Simulation summary

Compound  Case  Method  Remark  Result
a-In-Zn-O (cation ratio In:Zn = 5:1)  O atom (of those within 4 Å) whose 1s level changes most at an O vacancy holding two H (charge 0)  HSE06 on r2SCAN geometries  such values missed their lab check; a learned potential made the glass; some sites aren't minima in HSE06; some sites include a lasting rearrangement of the glass  average magnitude of C_Q = e²qQ/h for ¹⁷O across 8 sites 3.24 MHz; smallest absolute ¹⁷O quadrupole coupling constant C_Q among 8 sites 2.06 MHz; ¹⁷O C_Q magnitude (max of 8 sites) 4.57 MHz; 1σ dispersion in the magnitude of C_Q (e²qQ/h) for ¹⁷O over 8 sites 1.05 MHz; mean abs(C_Q) of ¹⁷O bonded to 3 In and 1 Zn (3 sites) 4.02 MHz; magnitude of the ¹⁷O quadrupole coupling constant C_Q (e²qQ/h), mean of 4 sites bonded to 4 In 2.32 MHz
amorphous In-Ga-Zn oxide (In:Ga:Zn = 3:2:1)  O atom (of those within 4 Å) whose 1s level changes most at an O vacancy holding one H (charge +1)  DFT-r2SCAN  such values missed their lab check; a learned potential made the glass; some sites include a lasting rearrangement of the glass  average magnitude of C_Q = e²qQ/h for ¹⁷O across 25 sites 3.50 MHz; smallest absolute ¹⁷O quadrupole coupling constant C_Q among 25 sites 0.93 MHz; ¹⁷O C_Q magnitude (max of 25 sites) 5.80 MHz; 1σ dispersion in the magnitude of C_Q (e²qQ/h) for ¹⁷O over 25 sites 1.41 MHz; magnitude of the ¹⁷O quadrupole coupling constant C_Q (e²qQ/h), mean of 3 sites bonded to 3 Ga 5.22 MHz; mean abs(C_Q) of ¹⁷O bonded to 2 In and 2 Ga (4 sites) 2.90 MHz